Calculated properties

According to mBEEF, ordered Mg₀.₂₅Cd₀.₅Hg₀.₂₅S (I-42m) (biaxial ε∥ = -0.5%, (001) plane) has a mean atomic volume of 24.9 Å^3/atom. According to r²SCAN+D3(BJ), Ti₂AsS₂ (C2/m) has a mean atomic volume of 18.4 Å^3/atom. According to r²SCAN+SOC, La2Ga3Ge (Pmm2) has a mean atomic volume of 23.5 Å^3/atom. According to PET-OMAD-S (machine-learned potential), ZnGa₃Ca₂ (Cm) has a mean atomic volume of 20.2 Å^3/atom.